With r²SCAN+SOC, we obtain for Ba<sub>2</sub>Zn<sub>4</sub>BiP<sub>3</sub> in C222 (remark: doubtful: it includes the strain energy of another functional's geometry) an energy of mixing from BaZn2Bi2 and BaZn2P2 in the I4/mmm structure of 24.54 meV/atom.